Simulation summary

When nitrogen impurity at the Σ5 (310)[001] symmetric tilt boundary in fcc iridium (with 1.07 solute atoms per square nanometre) is calculated with RPBE (remark: the same calculation in r2SCAN missed its lab check), the segregation energy from its most stable site in bulk Ir (negative if bound) (most stable site) is -1.42 eV.